Computed values

With WC, we obtain for a neutral barium antisite on the lead site (BaPb) in BaPbSn2O6 (space group #25) (supercell size: 40 atoms) a calculated widest gap near the Fermi level of 0.710 eV and a calculated gap between filled and empty levels of 0.710 eV.
Calculations on a bismuth dopant on a phosphorus site (BiP) in K2AuP (space group #63) (1 out of 8) with hybrid DFT (HSE06) yield a calculated widest gap near the Fermi level of 1.514 eV and a calculated gap between filled and empty levels of 1.514 eV.
With DD-r2SCANH, we obtain for SbSeCl (space group #11) a calculated widest gap near the Fermi level of 1.604 eV and a calculated gap between filled and empty levels of 1.604 eV.
Calculations on KRhTe2 (space group #166) with HISS yield a calculated widest gap near the Fermi level of 1.243 eV and a calculated gap between filled and empty levels of 1.243 eV.
Calculations on AsS2 (space group #4) with HSE06+D3 yield a calculated widest gap near the Fermi level of 2.208 eV and a calculated gap between filled and empty levels of 2.208 eV.
With DFT (LDA), we obtain for a neutral sulfur antisite on the tellurium site (STe) (site 4 of 4) in WMoS2Te2 (space group #6) (supercell size: 24 atoms) a calculated widest gap near the Fermi level of 0.526 eV and a calculated gap between filled and empty levels of 0.526 eV.
With r2SCAN+D4, we obtain for a copper dopant on a silicon site (CuSi) in spinel Mg2SiO4 (1 out of 8) a calculated widest gap near the Fermi level of 4.926 eV and a calculated gap between filled and empty levels of 0.636 eV. Measurements on undoped Mg2SiO4 (forsterite, Pnma) find a band gap of 7.8 eV.
Calculations on ReOCl4 (space group #79) with r2SCAN+rVV10 yield a calculated widest gap near the Fermi level of 0.770 eV and a calculated gap between filled and empty levels of 0.770 eV.